Computed values

## SnIn (Fd-3m, cubic)
DFT (r2SCAN) results
remark: doubtful: the k-mesh, or the interpolation on it, may be too coarse
density of electronic states g(E) within roughly 0.4 eV on either side of the Fermi level: 0.437 states/eV per atom

## HfTa5C6 (P-3m1, trigonal)
DFT (r2SCAN) results
density of electronic states g(E) within roughly 0.4 eV on either side of the Fermi level: 0.281 states/eV per atom

## Ta2NbP3 (P-62m, hexagonal)
DFT-PBE results
density of electronic states g(E) within roughly 0.4 eV on either side of the Fermi level: 0.217 states/eV per atom

## ordered Sn1.5Ge0.5C (P63mc, hexagonal)
DFT (LDA) results
density of electronic states g(E) within roughly 0.4 eV on either side of the Fermi level: 0.216 states/eV per atom

## Ta3CN2 (Amm2, orthorhombic)
DFT-PBEsol results
density of electronic states g(E) within roughly 0.4 eV on either side of the Fermi level: 0.401 states/eV per atom
E_rel (reference: Imm2 ordering, 50% unlike pairs): 13.51 meV per atom

## NbMo2TaS8 (P-6m2, hexagonal)
DFT (LDA) results
remark: doubtful
density of electronic states g(E) within roughly 0.4 eV on either side of the Fermi level: 0.341 states/eV per atom

## AsAl3B2N6 (P3m1), at 1.5 GPa
DFT (LDA) results
remark: doubtful
density of electronic states g(E) within roughly 0.4 eV on either side of the Fermi level: 0.231 states/eV per atom

## ZrMn4Al8 (I4/mmm, tetragonal), at 8 GPa
DFT-PBEsol results
density of electronic states g(E) within roughly 0.4 eV on either side of the Fermi level: 0.606 states/eV per atom

## Ba2LaAu3O7 (Pmmm)
DFT (LDA) results
density of electronic states g(E) within roughly 0.4 eV on either side of the Fermi level: 0.204 states/eV per atom

## Zr2Pt2SSe7 (P3m1, trigonal)
GFN1-xTB (tight binding) results
remark: doubtful: it relaxed to a cell whose proportions differ from the given one's by over 8%
density of electronic states g(E) within roughly 0.4 eV on either side of the Fermi level: 0.529 states/eV per atom

## WVS4 (P-3m1)
PBE+D3(BJ) results
density of electronic states g(E) within roughly 0.4 eV on either side of the Fermi level: 0.264 states/eV per atom
spin polarisation near the Fermi level: -19.03 %
maximum local spin moment: 0.713 μ_B

## MnFe2Pd3Ni6 (Pmm2, orthorhombic)
DFT-PBE results
density of electronic states g(E) within roughly 0.4 eV on either side of the Fermi level: 0.799 states/eV per atom
spin polarisation near the Fermi level: -43.90 %
maximum local spin moment: 3.508 μ_B